Computed values

[r²SCAN] diffusion of the pair of substitutional Cu and a vacancy on Al sites along the Σ3 (111)[1-10] symmetric tilt grain boundary in CsCl-type RhAl (remark: not checked against measurements): defect formation energy at the boundary minus that of the same defect in bulk RhAl = -0.67 eV